Simulation summary

ωB97X-D3(BJ) run on gaseous V(tBu)Cl3⁻, triplet, rearranged, anion of: (tert-butyl)trichlorovanadium finished: minimum interatomic separation between V and C = 2.049 Å, minimum interatomic separation between V and Cl = 2.271 Å